Crystal & Space group & experiment & Theory & Result \\
\hline
N4S4O3 & Cm & - & r²SCAN+D4 & crystallographic density D_x 2.00 g/cm3; formation energy with respect to competing phases 639 meV per atom \\
LaNa5Se4 & I-42d & - & r²SCAN+rVV10 & magnetization M 0.00 μB per atom \\
cubic perovskite MnTlCl3 & - & MnTlCl3 (phase not stated): density = 4.856 g/cm³ (298 K, from lattice constants) & r²SCAN+U+rVV10 & crystallographic density D_x 4.89 g/cm3; formation energy with respect to competing phases 16 meV per atom \\
Zn2Au2U & I4/mmm & - & PBE & average volume per atom 20.1 A^3/atom \\